Computed values

Compound & Case & Functional & R_Be–Cl [Å] \\
\hline
gaseous BeCl & name: beryllium monochloride & ωB97X-D3(BJ) & 1.816 \\